Simulation summary

compound, symmetry, theory, direct absorption onset at α = 1 μm⁻¹ [eV], calculated absorption onset relative to the band gap [eV], direct absorption onset at α = 10 μm⁻¹ [eV], direct contribution to the absorption coefficient at 589 nm [per μm], maximum theoretical PV efficiency for a 0.5-micrometer-thick absorber (direct absorption only) [%]
monoclinic MnYF5, C2/c, r2SCAN+U shifted to the HSE06 gap, 6.80, 1.29, 7.94, 0.00, 0.0